At the the bands' velocities (r2SCAN, with PBEsol's spin-orbit correction) level, HfScN₂ [I4₁/amd] shows a plasma frequency (r2SCAN, with any SOC correction) of 6.75 eV. According to the bands' velocities (r2SCAN, with PBEsol's spin-orbit correction), PtTe₂ (platinum ditelluride) [R3̄m] (spin-orbit: if heavy) has a plasma frequency (r2SCAN, with any SOC correction) of 1.72 eV. At the the bands' velocities (r2SCAN, with PBEsol's spin-orbit correction) level, Ru₂TiHf [Fm3̄m] (spin-orbit: if heavy) shows a plasma frequency (r2SCAN, with any SOC correction) of 3.08 eV. According to the bands' velocities (r2SCAN, with PBEsol's spin-orbit correction), ZrSiTe (zirconium silicon telluride) [P4/nmm] (spin-orbit: if heavy) has a plasma frequency (r2SCAN, with any SOC correction) of 2.94 eV. According to the bands' velocities (r2SCAN, with PBEsol's spin-orbit correction), PtTe [P3̄m1] (spin-orbit: if heavy) has a plasma frequency (r2SCAN, with any SOC correction) of 4.11 eV. According to the bands' velocities (r2SCAN, with PBEsol's spin-orbit correction), Ta (tantalum) [Im3̄m] has a plasma frequency (r2SCAN, with any SOC correction) of 8.69 eV. At the the bands' velocities (r2SCAN, with PBEsol's spin-orbit correction) level, Pt₃TeSe₃ [R3m] (spin-orbit: if heavy) shows a plasma frequency (r2SCAN, with any SOC correction) of 3.44 eV. At the the bands' velocities (r2SCAN, with PBEsol's spin-orbit correction) level, ReWV₂ [P4/mmm] shows a plasma frequency (r2SCAN, with any SOC correction) of 6.56 eV.